Relaxed structures from a DFT study of these cases:
- an O vacancy with added F near the interface of SiO2 on Si(001) (model 2)
- an O vacancy near the interface of SiO2 on Si(001) (model 2)

They can include metastable forms and reference structures, such as a clean host or a free molecule. Learned potentials proposed many of the starting structures, and made any amorphous part.

A periodic cell (FH6O83Si167, charge -1), relaxed in r2SCAN:
257
Lattice="12.1738 0 0 0 12.1738 0 0.0833 -0.0539 29.9199" pbc="T T T"
H 12.12 8.195 0.051
Si 9.07 6.96 0.199
Si 7.031 10.758 0.536
O 7.852 7.945 0.65
Si 4.103 5.254 0.663
Si 0.938 0.42 0.804
O 8.604 5.585 0.915
O 3.846 6.803 1.05
H 3.524 1.243 1.106
Si 10.057 3.021 1.081
Si 11.163 7.768 1.087
O 2.044 11.431 1.132
Si 4.91 1.769 1.214
Si 0.021 4.108 1.219
Si 10.911 11.656 1.248
Si 7.315 8.85 1.932
O 2.98 9.11 1.876
Si 6.144 0.063 2.208
Si 8.731 4.604 2.224
Si 1.132 2.344 2.292
Si 4.735 3.768 2.366
Si 3.533 7.659 2.408
Si 2.509 10.575 2.448
Si 9.918 1.162 2.47
Si 12.051 6.08 2.46
Si 10.99 9.669 2.458
Si 6.737 4.288 3.53
Si 5.582 8.011 3.497
Si 7.926 0.677 3.628
Si 9.027 9.202 3.614
Si 4.348 11.508 3.61
Si 2.953 3.017 3.677
Si 1.79 6.69 3.704
Si 10.267 5.472 3.815
Si 0.632 10.237 3.822
Si 11.642 1.823 3.868
Si 6.124 6.141 4.893
Si 3.673 1.176 4.974
Si 7.305 2.493 4.986
Si 2.385 4.851 5.05
Si 9.632 7.364 5.039
Si 4.933 9.726 5.01
Si 8.485 11.009 5.01
Si 0.043 12.119 5.126
Si 10.966 3.667 5.152
Si 1.214 8.445 5.165
Si 5.483 1.846 6.348
Si 4.284 5.495 6.307
Si 1.889 0.577 6.417
Si 9.107 3.049 6.425
Si 7.851 6.722 6.403
Si 11.492 7.905 6.43
Si 3.095 9.111 6.4
Si 6.698 10.375 6.398
Si 10.325 11.558 6.399
Si 0.609 4.283 6.484
Si 6.093 0.027 7.735
Si 4.874 3.676 7.715
Si 3.672 7.291 7.743
Si 9.732 1.21 7.765
Si 1.24 2.41 7.772
Si 8.495 4.891 7.763
Si 12.132 6.105 7.814
Si 7.276 8.552 7.768
Si 10.921 9.748 7.777
Si 2.477 10.935 7.777
Si 7.915 0.594 9.115
Si 11.575 1.794 9.129
Si 3.056 3.055 9.114
Si 6.682 4.267 9.122
Si 1.822 6.737 9.116
Si 5.458 7.939 9.127
Si 9.1 9.142 9.135
Si 0.602 10.358 9.107
Si 4.292 11.589 9.12
Si 10.31 5.484 9.157
Si 3.66 1.22 10.49
Si 7.28 2.403 10.461
Si 10.936 3.623 10.468
Si 2.426 4.895 10.451
Si 6.097 6.123 10.467
Si 9.716 7.337 10.501
Si 1.197 8.561 10.492
Si 4.88 9.779 10.496
Si 8.526 10.967 10.512
Si 12.179 12.146 10.526
Si 9.105 2.976 11.808
Si 0.587 4.292 11.798
Si 4.265 5.508 11.794
Si 3.017 9.231 11.825
Si 1.85 0.591 11.876
Si 5.475 1.811 11.866
Si 7.896 6.75 11.858
Si 11.531 7.971 11.867
Si 6.708 10.368 11.873
Si 10.36 11.51 11.913
Si 1.246 2.476 13.131
Si 8.483 4.835 13.081
Si 3.64 7.376 13.075
Si 9.718 1.173 13.224
Si 4.895 3.688 13.164
Si 12.086 6.104 13.154
Si 6.034 -0.025 13.268
Si 7.384 8.605 13.266
Si 2.421 10.963 13.345
Si 10.949 9.713 13.383
Si 1.795 6.786 14.361
Si 5.45 8.001 14.425
Si 11.611 1.854 14.464
Si 3.074 3.09 14.488
Si 6.728 4.284 14.523
Si 10.227 5.432 14.472
Si 7.875 0.532 14.602
Si 4.256 11.53 14.749
Si 9.177 9.018 14.828
Si 0.609 10.354 14.781
Si 2.485 5.022 15.679
Si 6.247 6.255 15.73
Si 10.995 3.661 15.808
Si 3.655 1.332 15.942
Si 7.403 2.462 15.863
Si 12.172 0.179 15.989
Si 1.22 8.373 16.008
Si 9.382 6.855 16.145
Si 4.88 9.59 16.088
Si 8.524 10.962 16.111
O 7.657 6.907 16.289
Si 0.509 4.83 16.966
Si 4.186 6.068 16.979
Si 11.669 7.069 17.051
Si 10.113 0.275 17.183
Si 5.552 2.005 17.193
Si 9.378 2.593 17.179
Si 1.746 1.123 17.305
Si 3.252 8.266 17.278
F 9.38 5.756 17.428
Si 6.776 9.98 17.495
O 5.255 3.345 18.064
H 2.125 0.12 18.331
O 5.995 0.881 18.28
Si 1.379 3.254 18.452
O 11.494 7.497 18.646
O 9.156 3.211 18.7
Si 4.256 4.471 18.656
O 10.543 9.976 18.74
O 3.04 8.561 18.895
O 2.834 3.765 19.013
Si 6.009 11.6 18.973
Si 10.657 11.522 19.229
O 8.953 7.988 19.328
Si 7.374 8.432 19.294
Si 10.489 8.502 19.397
O 6.392 7.122 19.454
O 4.525 11.331 19.585
O 0.458 3.018 19.771
O 12.162 11.794 19.809
O 4.919 4.98 20.045
O 7.015 11.626 20.246
Si 8.952 3.067 20.29
Si 3.014 8.337 20.497
H 7.141 9.197 20.539
O 9.646 11.815 20.475
O 8.039 1.781 20.614
Si 5.481 6.388 20.593
O 2.404 0.052 20.837
O 11.099 8.69 20.884
Si 8.217 0.219 20.984
O 10.362 2.807 21.028
O 8.257 4.366 20.975
O 4.2 7.323 20.961
O 1.544 7.851 20.974
Si 3.705 11.266 20.968
Si 0.82 -0.027 21.154
Si 11.955 2.779 21.203
O 3.26 9.744 21.242
Si 0.092 7.913 21.69
O 0.286 1.36 21.779
O 11.729 6.394 21.805
O 6.392 5.989 21.886
O 4.631 11.713 22.213
O 0.167 3.882 22.303
Si 7.362 4.744 22.277
O 0.649 11 22.258
H 8.128 0.014 22.432
O 6.547 3.412 22.735
Si 12.029 5.314 22.95
O 0.148 8.645 23.148
Si 12.235 10.22 23.521
O 8.265 5.173 23.563
O 1.164 5.824 23.731
Si 4.625 0 23.754
O 4.964 1.572 23.772
O 10.72 10.745 23.769
O 10.83 5.312 24.019
Si 6.118 2.638 24.087
O 3.161 11.893 24.387
Si 9.444 4.777 24.603
O 5.728 11.404 24.636
O 9.594 3.166 24.738
O 7.359 1.853 24.793
O 0.968 10.507 24.844
O 8.223 10.628 24.77
O 3.255 5.206 25.005
O 5.622 6.351 24.951
O 6.328 8.881 24.95
Si 9.744 11.089 25.01
O 5.516 3.736 25.101
O 9.681 0.53 25.229
Si 1.673 5.411 25.189
Si 6.743 10.39 25.348
Si 8.853 1.91 25.428
Si 4.762 5.092 25.496
Si 2.392 10.977 25.464
O 0.989 3.986 25.601
Si 6.053 7.602 25.878
O 3.306 9.703 25.871
O 9.198 5.454 26.06
O 1.317 6.62 26.212
O 10.329 10.174 26.207
O 2.919 2.465 26.576
O 7.383 7.249 26.725
O 0.457 1.565 26.808
Si 1.381 2.921 26.766
O 4.857 7.912 26.923
O 2.158 11.766 26.856
O 8.759 2.227 27.009
O 6.692 10.537 26.98
O 4.74 5.168 27.113
H 3.629 2.673 27.193
Si 8.285 6.025 27.268
Si 3.735 9.006 27.277
O 12.032 8.505 27.491
Si 1.109 7.438 27.595
Si 11.141 9.878 27.56
Si 0.914 0.237 27.655
O 7.314 4.817 27.766
O 12.019 11.214 27.839
O 2.436 8.311 27.941
O 5.436 2.926 28.081
O 1.125 3.707 28.139
Si 5.777 4.518 28.154
O 5.517 0.303 28.253
O 4.426 10.069 28.3
Si 5.845 10.875 28.351
O 9.287 0.159 28.485
Si 8.877 1.727 28.526
O 9.164 6.596 28.51
O 0.928 6.291 28.742
O 10.012 9.795 28.746
Si 5.867 1.681 29.04
O 1.286 0.747 29.151
O 7.461 1.828 29.295
Si 1.31 4.793 29.3
O 9.879 2.659 29.386
O 5.492 5.14 29.609
Si 9.398 11.1 29.574
O 2.886 4.716 29.737

A periodic cell (FH6O83Si167, net moment 1 μB), relaxed in r2SCAN:
257
Lattice="12.1738 0 0 0 12.1738 0 0.0833 -0.0539 29.9199" pbc="T T T"
H 12.108 8.2 0.058
Si 9.056 6.967 0.202
Si 7.021 10.763 0.535
Si 4.087 5.254 0.662
O 7.837 7.95 0.654
Si 0.919 0.425 0.812
O 8.586 5.592 0.918
H 3.509 1.246 1.102
Si 10.041 3.025 1.083
O 3.821 6.802 1.052
Si 11.146 7.774 1.09
O 2.025 11.436 1.138
Si 4.895 1.771 1.212
Si 0.004 4.113 1.222
Si 10.894 11.662 1.256
Si 7.296 8.856 1.931
O 2.957 9.112 1.88
Si 6.126 0.066 2.207
Si 8.711 4.608 2.223
Si 1.11 2.349 2.296
Si 4.715 3.769 2.366
Si 3.51 7.661 2.407
Si 9.893 1.167 2.472
Si 12.029 6.085 2.462
Si 10.969 9.673 2.463
Si 2.489 10.577 2.45
Si 6.714 4.292 3.529
Si 5.56 8.015 3.496
Si 7.902 0.682 3.63
Si 9.004 9.209 3.616
Si 4.328 11.512 3.608
Si 2.932 3.021 3.676
Si 1.768 6.693 3.703
Si 10.243 5.479 3.815
Si 0.61 10.242 3.824
Si 11.616 1.832 3.867
Si 6.099 6.144 4.892
Si 3.648 1.179 4.97
Si 7.279 2.498 4.987
Si 2.362 4.854 5.046
Si 9.606 7.37 5.039
Si 4.909 9.729 5.009
Si 8.46 11.016 5.012
Si 0.014 12.127 5.121
Si 10.94 3.675 5.15
Si 1.189 8.447 5.163
Si 5.454 1.851 6.345
Si 4.258 5.497 6.304
Si 1.856 0.587 6.408
Si 9.081 3.058 6.422
Si 7.824 6.728 6.401
Si 11.466 7.911 6.427
Si 3.069 9.113 6.394
Si 6.671 10.382 6.4
Si 10.3 11.567 6.399
Si 0.584 4.292 6.478
Si 6.061 0.035 7.735
Si 4.841 3.676 7.715
Si 3.643 7.291 7.737
Si 9.709 1.222 7.762
Si 1.213 2.421 7.766
Si 8.466 4.896 7.761
Si 12.106 6.111 7.809
Si 7.245 8.556 7.766
Si 10.896 9.754 7.773
Si 2.436 10.94 7.757
Si 7.889 0.612 9.107
Si 11.554 1.81 9.125
Si 3.021 3.061 9.119
Si 6.649 4.269 9.116
Si 1.793 6.742 9.113
Si 5.425 7.941 9.122
Si 9.073 9.15 9.126
Si 0.575 10.362 9.104
Si 4.238 11.6 9.098
Si 10.286 5.486 9.15
Si 12.163 -0.013 10.512
Si 3.614 1.216 10.488
Si 7.254 2.417 10.463
Si 10.915 3.636 10.474
Si 2.392 4.905 10.456
Si 6.054 6.118 10.462
Si 9.69 7.341 10.485
Si 1.171 8.563 10.492
Si 4.808 9.788 10.462
Si 8.498 10.981 10.493
Si 5.438 1.804 11.843
Si 9.083 2.995 11.814
Si 0.56 4.303 11.817
Si 4.226 5.511 11.805
Si 7.868 6.745 11.831
Si 2.982 9.225 11.842
Si 6.63 10.412 11.797
Si 1.816 0.586 11.898
Si 11.501 7.963 11.856
Si 10.339 11.546 11.883
Si 1.213 2.481 13.148
Si 4.848 3.664 13.138
Si 8.462 4.854 13.099
Si 3.603 7.373 13.106
Si 7.256 8.631 13.141
Si 9.693 1.187 13.225
Si 12.062 6.12 13.182
Si 5.995 -0.021 13.252
Si 10.938 9.745 13.321
Si 2.392 10.949 13.374
Si 1.765 6.778 14.415
Si 5.426 7.995 14.442
Si 11.569 1.886 14.485
Si 3.055 3.062 14.502
Si 6.677 4.247 14.484
Si 10.208 5.462 14.519
Si 7.839 0.545 14.581
Si 9.018 9.236 14.602
Si 0.552 10.351 14.805
Si 4.252 11.517 14.763
Si 2.492 4.997 15.696
Si 6.152 6.178 15.697
Si 9.093 7.17 15.705
Si 7.383 2.458 15.842
Si 10.943 3.685 15.874
Si 12.146 0.194 15.996
Si 3.659 1.311 15.964
Si 1.272 8.389 16.069
Si 4.928 9.595 16.118
Si 8.476 11.014 16.125
O 7.638 6.677 16.3
Si 0.58 4.656 17.034
Si 4.162 6.056 17.015
F 9.916 7.479 17.041
Si 10.109 0.253 17.21
Si 5.568 1.993 17.202
Si 9.333 2.573 17.199
Si 1.77 1.004 17.331
Si 3.308 8.287 17.309
Si 6.81 9.969 17.545
Si 0.393 6.892 17.661
O 5.34 3.354 18.065
O 6.033 0.862 18.27
H 2.133 12.09 18.273
Si 1.476 3.1 18.514
O 9.098 3.276 18.681
Si 4.307 4.439 18.676
O 10.643 9.878 18.715
O 11.555 7.337 18.857
O 3.102 8.605 18.921
O 2.927 3.654 19.023
Si 6.004 11.601 19.006
Si 10.667 11.43 19.23
Si 7.427 8.42 19.375
O 6.44 7.111 19.483
O 8.999 7.973 19.501
Si 10.547 8.449 19.472
O 4.503 11.371 19.586
O 0.567 2.942 19.841
O 12.144 11.777 19.83
O 4.944 4.982 20.057
Si 8.958 3.062 20.282
O 6.974 11.626 20.302
O 9.606 11.675 20.44
Si 3.058 8.358 20.526
O 8.103 1.732 20.569
Si 5.511 6.385 20.619
H 7.128 9.21 20.588
O 2.376 0.056 20.837
O 10.398 2.815 20.95
O 11.162 8.73 20.943
Si 8.233 0.177 20.988
O 8.261 4.336 20.998
O 4.239 7.333 20.973
O 1.587 7.866 20.995
Si 3.697 11.298 20.983
Si 11.972 2.749 21.236
Si 0.799 12.123 21.185
O 3.301 9.764 21.27
Si 0.143 7.917 21.738
O 0.234 1.315 21.832
O 11.771 6.398 21.816
O 6.412 5.976 21.909
O 4.616 11.777 22.216
O 0.151 3.868 22.325
Si 7.37 4.722 22.305
O 0.664 10.963 22.275
H 8.184 0.016 22.441
O 6.548 3.391 22.744
Si 12.039 5.31 22.966
O 0.198 8.626 23.204
O 8.271 5.151 23.585
Si 0.075 10.206 23.557
O 1.179 5.808 23.741
Si 4.62 0.017 23.773
O 4.956 1.587 23.824
O 10.727 10.723 23.778
O 10.83 5.323 24.022
Si 6.129 2.637 24.115
O 3.159 11.894 24.403
Si 9.458 4.767 24.623
O 5.733 11.4 24.622
O 9.62 3.157 24.744
O 7.379 1.845 24.794
O 8.226 10.633 24.774
O 5.609 6.363 24.949
O 0.967 10.523 24.877
O 3.263 5.175 25.014
O 6.334 8.883 24.951
Si 9.75 11.08 25.019
O 5.556 3.752 25.124
O 9.7 0.522 25.232
Si 1.684 5.396 25.203
Si 6.745 10.393 25.348
Si 8.872 1.902 25.433
Si 4.771 5.096 25.507
Si 2.398 10.983 25.491
O 0.986 3.977 25.608
Si 6.056 7.606 25.88
O 3.31 9.704 25.884
O 9.21 5.439 26.079
O 1.331 6.609 26.222
O 10.328 10.164 26.218
O 2.912 2.462 26.606
O 7.39 7.24 26.714
O 0.453 1.556 26.81
Si 1.371 2.915 26.778
O 4.871 7.919 26.934
O 2.168 11.768 26.883
O 8.765 2.224 27.012
O 6.684 10.545 26.98
O 4.747 5.183 27.123
H 3.621 2.691 27.217
Si 8.288 6.023 27.275
Si 3.74 9.004 27.289
O 12.037 8.501 27.496
Si 1.113 7.434 27.602
Si 11.143 9.871 27.57
Si 0.911 0.235 27.666
O 7.316 4.82 27.784
O 12.021 11.207 27.848
O 2.442 8.303 27.949
O 5.431 2.935 28.087
O 1.095 3.706 28.146
Si 5.778 4.526 28.165
O 5.507 0.308 28.253
O 4.423 10.069 28.313
Si 5.838 10.882 28.35
O 9.282 0.155 28.487
Si 8.872 1.723 28.528
O 9.161 6.605 28.515
O 0.922 6.292 28.752
O 10.013 9.791 28.756
Si 5.861 1.684 29.039
O 1.267 0.757 29.163
O 7.455 1.824 29.295
Si 1.297 4.792 29.303
O 9.871 2.658 29.39
O 5.484 5.144 29.62
Si 9.392 11.097 29.575
O 2.875 4.707 29.735

A periodic cell (FH6O83Si167, charge +1), relaxed in r2SCAN:
257
Lattice="12.1738 0 0 0 12.1738 0 0.0833 -0.0539 29.9199" pbc="T T T"
H 12.111 8.195 0.059
Si 9.056 6.967 0.212
Si 7.021 10.763 0.536
Si 4.084 5.255 0.665
O 7.838 7.954 0.657
Si 0.92 0.425 0.812
O 8.582 5.597 0.934
H 3.507 1.242 1.119
Si 10.042 3.026 1.086
O 3.824 6.804 1.053
Si 11.149 7.773 1.091
O 2.027 11.437 1.138
Si 4.893 1.77 1.215
Si 0.005 4.112 1.218
Si 10.896 11.661 1.256
Si 7.297 8.858 1.933
O 2.961 9.112 1.882
Si 6.13 0.066 2.206
Si 8.713 4.605 2.229
Si 1.113 2.349 2.294
Si 4.717 3.769 2.367
Si 3.513 7.66 2.407
Si 2.493 10.578 2.448
Si 9.899 1.166 2.475
Si 12.032 6.082 2.462
Si 10.973 9.672 2.462
Si 6.716 4.288 3.531
Si 5.564 8.012 3.494
Si 7.908 0.679 3.628
Si 9.009 9.205 3.615
Si 4.334 11.51 3.605
Si 2.935 3.019 3.674
Si 1.77 6.691 3.701
Si 10.25 5.474 3.818
Si 0.614 10.24 3.822
Si 11.623 1.829 3.868
Si 6.104 6.142 4.89
Si 3.654 1.176 4.966
Si 7.285 2.493 4.984
Si 2.367 4.852 5.044
Si 9.612 7.367 5.038
Si 4.912 9.725 5.004
Si 8.465 11.011 5.009
Si 0.022 12.123 5.121
Si 10.947 3.671 5.152
Si 1.194 8.446 5.161
Si 5.461 1.845 6.34
Si 4.264 5.495 6.3
Si 1.867 0.581 6.406
Si 9.087 3.052 6.42
Si 7.829 6.724 6.399
Si 11.471 7.908 6.425
Si 3.074 9.111 6.39
Si 6.675 10.375 6.392
Si 10.307 11.56 6.394
Si 0.591 4.288 6.478
Si 6.065 0.025 7.727
Si 4.851 3.672 7.706
Si 3.65 7.291 7.731
Si 9.712 1.212 7.756
Si 1.223 2.414 7.76
Si 8.471 4.891 7.756
Si 12.114 6.109 7.805
Si 7.252 8.554 7.762
Si 10.905 9.751 7.771
Si 2.45 10.937 7.76
Si 7.89 0.596 9.097
Si 11.56 1.799 9.112
Si 3.036 3.051 9.107
Si 6.656 4.264 9.112
Si 10.291 5.482 9.143
Si 1.802 6.738 9.106
Si 5.431 7.941 9.117
Si 9.079 9.149 9.123
Si 0.586 10.36 9.1
Si 4.255 11.592 9.104
Si 7.247 2.396 10.447
Si 2.411 4.896 10.436
Si 12.17 -0.017 10.509
Si 3.627 1.213 10.486
Si 10.918 3.623 10.454
Si 6.059 6.118 10.453
Si 9.697 7.339 10.476
Si 1.19 8.563 10.485
Si 4.833 9.782 10.474
Si 8.505 10.976 10.498
Si 9.083 2.959 11.779
Si 0.579 4.278 11.777
Si 4.237 5.503 11.797
Si 7.872 6.746 11.821
Si 11.513 7.969 11.838
Si 2.999 9.222 11.843
Si 6.655 10.402 11.825
Si 1.825 0.583 11.888
Si 5.443 1.798 11.852
Si 10.346 11.547 11.885
Si 8.43 4.814 13.033
Si 1.224 2.477 13.137
Si 4.852 3.666 13.145
Si 12.094 6.104 13.113
Si 3.632 7.367 13.1
Si 9.695 1.186 13.231
Si 7.292 8.617 13.179
Si 10.958 9.746 13.319
Si 6.002 12.148 13.269
Si 2.405 10.953 13.365
Si 10.222 5.39 14.378
Si 1.777 6.764 14.376
Si 11.582 1.888 14.477
Si 3.054 3.061 14.502
Si 6.689 4.242 14.489
Si 5.449 7.985 14.466
Si 7.843 0.548 14.597
Si 9.071 9.246 14.657
Si 0.561 10.385 14.796
Si 4.244 11.518 14.772
Si 9.145 7.088 15.564
Si 2.501 5.007 15.69
Si 6.212 6.178 15.718
Si 10.945 3.7 15.848
Si 7.382 2.463 15.864
Si 12.141 0.214 16.015
Si 3.651 1.316 15.97
Si 1.241 8.389 16.01
Si 4.89 9.581 16.125
Si 8.465 11.024 16.161
O 7.745 6.655 16.304
F 10.263 7.097 16.907
Si 0.563 4.705 17.019
Si 4.192 6.037 17.018
Si 10.102 0.282 17.233
Si 5.556 1.984 17.215
Si 9.338 2.605 17.21
Si 1.757 1.06 17.342
Si 3.275 8.242 17.33
Si 12.057 6.979 17.352
Si 6.785 9.952 17.559
O 5.293 3.316 18.109
H 2.108 0.012 18.331
O 6.027 0.831 18.253
Si 1.433 3.155 18.543
O 9.137 3.332 18.683
Si 4.295 4.44 18.702
O 11.648 7.477 18.827
O 10.604 9.933 18.758
O 3.009 8.517 18.931
Si 5.99 11.586 19.02
O 2.877 3.726 19.051
Si 10.65 11.49 19.268
O 9.049 7.919 19.353
Si 7.471 8.405 19.357
O 6.45 7.131 19.509
Si 10.558 8.5 19.498
O 4.487 11.356 19.586
O 0.505 2.973 19.845
O 12.135 11.807 19.852
O 4.954 4.994 20.063
Si 8.945 3.077 20.279
O 6.962 11.621 20.312
O 8.042 1.763 20.486
O 9.588 11.737 20.472
Si 5.516 6.394 20.64
Si 3.023 8.331 20.551
H 7.302 9.204 20.587
O 2.375 0.057 20.847
Si 8.196 0.23 20.986
O 10.359 2.747 20.97
O 8.274 4.356 21.006
O 4.234 7.333 20.979
O 1.565 7.84 21.048
O 11.137 8.727 20.976
Si 3.687 11.286 20.991
O 3.27 9.754 21.249
Si 0.801 12.131 21.209
Si 11.937 2.746 21.257
O 0.254 1.332 21.849
O 11.722 6.404 21.842
Si 0.12 7.913 21.787
O 6.418 5.982 21.922
O 4.614 11.741 22.221
O 0.096 3.877 22.331
Si 7.379 4.729 22.321
O 0.657 10.959 22.281
H 8.138 0.124 22.444
O 6.566 3.391 22.743
Si 12.014 5.315 22.991
O 0.174 8.636 23.238
O 8.279 5.165 23.594
Si 0.065 10.222 23.58
O 1.175 5.807 23.729
Si 4.62 0.01 23.775
O 4.964 1.579 23.789
O 10.72 10.748 23.783
Si 6.127 2.633 24.111
O 10.83 5.333 24.066
O 3.157 11.901 24.403
Si 9.452 4.771 24.648
O 5.729 11.398 24.63
O 7.37 1.845 24.8
O 9.607 3.16 24.75
O 8.221 10.638 24.772
O 0.964 10.543 24.889
O 3.262 5.197 25.004
O 5.621 6.355 24.952
O 6.336 8.88 24.954
Si 9.742 11.089 25.03
O 5.536 3.746 25.109
O 9.691 0.529 25.245
Si 1.682 5.404 25.198
Si 8.861 1.907 25.445
Si 6.743 10.389 25.354
Si 4.766 5.095 25.505
Si 2.4 10.995 25.5
O 0.986 3.982 25.598
Si 6.054 7.602 25.884
O 3.307 9.711 25.885
O 9.199 5.44 26.099
O 1.321 6.617 26.212
O 10.324 10.166 26.218
O 2.92 2.482 26.572
O 7.383 7.244 26.731
O 0.457 1.56 26.806
Si 1.377 2.919 26.767
O 4.859 7.913 26.926
O 2.176 11.78 26.892
O 8.752 2.231 27.021
O 6.685 10.542 26.984
O 4.741 5.174 27.12
H 3.619 2.654 27.212
Si 8.277 6.024 27.292
Si 3.735 9.002 27.288
O 12.032 8.503 27.494
Si 1.107 7.435 27.597
Si 11.142 9.874 27.57
Si 0.91 0.241 27.667
O 7.308 4.817 27.793
O 12.022 11.211 27.843
O 2.436 8.303 27.946
O 5.427 2.928 28.088
O 1.111 3.704 28.14
Si 5.769 4.519 28.166
O 5.502 0.303 28.257
O 4.423 10.062 28.315
Si 5.835 10.877 28.354
O 9.281 0.158 28.49
Si 8.866 1.725 28.536
O 9.157 6.603 28.528
O 0.918 6.289 28.744
O 10.014 9.794 28.758
Si 5.856 1.68 29.042
O 1.262 0.762 29.165
O 7.45 1.819 29.306
Si 1.297 4.792 29.297
O 9.866 2.659 29.396
O 5.477 5.139 29.621
Si 9.391 11.099 29.576
O 2.869 4.709 29.745
